r²SCAN ΔSCF on r²SCAN+rVV10 geometries run on pristine RuAl (110) facet, surface Ru atom (bonded to H, 6 Al and 4 Ru, and to Ge of the adsorbate; 0.1 Å above the adsorbate-free surface's top heavy atom; one of 2 alike) beside reacted GeH4 (split into GeH2 (on Ru) and 2 × H (on Ru)), surface concentration Γ = 1.00 nm⁻² (remark: its lab check passed, but had no case like this; other products may be lower) finished: Ru 3d5/2 BE shift from the substrate signal = 0.23 eV, initial-state contribution to the Ru 3d5/2 core-level shift relative to the substrate peak = 0.21 eV, final-state component of the Ru 3d5/2 CLS (referenced to the substrate line) = 0.02 eV